DFT results

Hf2CSe MAX phase, v_Hf (q = 0), 32-atom supercell, elemental reference states by PBEsol => formation energy E_f 4.20 eV